Simulation summary

| formula | symmetry | case | functional | remark | defect formation energy [eV] |
|---|---|---|---|---|---|
| Sn3Si2 | Imma | neutral Si vacancy (site 1 of 2), 30-atom cell, Sn-rich | r²SCAN+rVV10 | doubtful: a label or description may not fit the structure that was computed | 0.95 |